Calculations on a 2D form of Ga6Se3TeS2 with MACE-MPA-0+D3(BJ) (machine-learned potential) (remark: doubtful: the cell and its end members may not have kept one structure) yield an energy of mixing from Ga2SeS and Ga2SeTe as such sheets of -7.604 meV/atom.